Simulation summary

Compound, Space group, System, Theory, Computed energy gap [eV]
orthorhombic Sc3InN4, "Cmmm, #65", uniaxial strain ∥ [001]: -1%, GW (G₀W₀@PBE), 1.7
cubic SrCaSn2O6, "Fm-3m, #225", at p = 7.5 GPa, HSE06@PBE, 3.9
PbBi2SnO6, P4/mmm, -, DFT (r2SCAN), 0.0
rhombohedral GeSb2Se4, "R-3m, #166", -, revPBE+D3(BJ), 0.0
platinum diselenide (PtSe2), -, two-dimensional crystal, HSE06@PBE, 1.8
orthorhombic Ga2AlAsSb2, "Imm2, #44", -, PBE0@PBE, 1.5
monoclinic InGaAlAs3, "Cm, #8", -, DFT (PBEsol), 0.2
tetragonal Ti2CN, "P4/mmm, #123", "+1.6% [100] uniaxial strain, lateral dimensions fixed", DFT (PBEsol), 0.0
monoclinic GaAlN2, "Cm, #8", uniaxial strain ∥ [010]: -0.5%, HSE06@PBE, 4.3
trigonal PbGe7, "P3m1, #156", at p = 1 GPa, GFN1-xTB (tight binding), 0.0
tetragonal CsKSn2I6, "P4/mmm, #123", -, HSE06@PBE, 0.6
tetragonal BaSr2Ru3O9, "P4/mmm, #123", -, DFT (PBE), 0.0